First-principles data

| Compound | Symmetry | Case | Theory | Remark | Em along [010] [eV] | Upper bound on the barrier to 3D long-range migration, Em [eV] | Highest transition-state energy among the impurity hops, referenced to the ground-state impurity–vacancy complex [eV] |
|---|---|---|---|---|---|---|---|
| RhSi | #62 | K diffusing by the vacancy mechanism, Si-substitutional, in a pair with V_Si, axes chosen so that c > a > b | DFT-r2SCAN | not checked against measurements; activation energies built on it missed their lab check | 2.22 | 2.90 | 2.22 |